DFT results

rev-vdW-DF2 run on SnZrSe3Te in Cc finished: mean Zr–neighbor distance (6 nearest neighbors) = 2.750 angstrom, mean Sn–neighbor distance (6 nearest neighbors) = 2.840 angstrom
r²SCAN run on Hf3ZrMo2Ge4 in Amm2 finished: mean Zr–neighbor distance (6 nearest neighbors) = 2.774 angstrom
r²SCAN run on TiZr2HfC2N2 in C2/m finished: mean Zr–neighbor distance (6 nearest neighbors) = 2.303 angstrom
r2SCAN+D3(BJ) run on Ti2ZrHfS4Se4 in C2/m finished: mean Zr–neighbor distance (6 nearest neighbors) = 2.620 angstrom, mean Hf–neighbor distance (6 nearest neighbors) = 2.603 angstrom
r²SCAN run on ZrHfY4C6 in C2/m finished: mean Zr–neighbor distance (6 nearest neighbors) = 2.373 angstrom, mean Hf–neighbor distance (6 nearest neighbors) = 2.352 angstrom
HSE06 run on Zr3Mn2S8 in C2/m finished: mean Zr–neighbor distance (6 nearest neighbors) = 2.558 angstrom
r²SCAN run on ZrHf3N4 in C2/c finished: mean Zr–neighbor distance (6 nearest neighbors) = 2.313 angstrom